formula & space group & theory & density [g/cm³] & formation energy ΔEcp relative to the most competing phases [meV/atom] & cohesive energy (E_coh) [eV/atom] & total DOS at the Fermi energy [per eV per atom] \\
\hline
Ga₃ZnHf₂ & Cmmm & DFT-r2SCAN & 10.28 & 45 & 4.24 & 0.43 \\